CH₃CC on MnP-type RhSi(011) (axes b < a < c), Si termination, precovered with 15.2 Si per nm² (surface cell area 1.58 nm²) was studied in r2SCAN+rVV10//rev-vdW-DF2 (remark: the same calculation in rev-vdW-DF2 missed its lab check on clean surfaces), where its E_form using CH₄ gas and H₂ gas as references equals 3.71 eV and its weakening of adsorption relative to the clean surface (positive if weaker) equals -0.25 eV.
Within rev-vdW-DF2, CH₂CHCH₂ adsorbed on Si-terminated IrSi(011) (axes b < a < c) with 15.3 Si per nm² adsorbed beforehand (surface cell area 1.57 nm²) (remark: this method missed its lab check on clean surfaces; the surface itself rearranges; an adsorbed state may be short-lived; the layer is metastable) is found to have an E_form using CH₄ gas and H₂ gas as references of 1.82 eV and a weakening of adsorption relative to the clean surface (positive if weaker) of -0.04 eV.
Within r2SCAN meta-GGA, an N vacancy near the interface of pseudomorphic Al0.5Ga0.5N on GaN(0001) (6.1 Å into the GaN from interface 2, the N face, (000-1), of GaN against Al0.5Ga0.5N, at a site bonded to 4 Ga, Fermi level at the VBM of GaN, against N2 molecules) (remark: one site in one model; not checked against measurements) is found to have an E_f (q = +3) of 2.00 eV, an E_f (q = +2) of 1.94 eV, an E_f (q = +1) of 1.83 eV, an E_f (q = 0) of 4.26 eV and an E_f (q = -1) of 6.84 eV.
Within optB88-vdW//rev-vdW-DF2, CHCHC(CC)CC adsorbed on Al/Ru-terminated RuAl(110) (remark: the same calculation in rev-vdW-DF2 missed its lab check) is found to have an E_form using CH₄ gas and H₂ gas as references of 9.70 eV.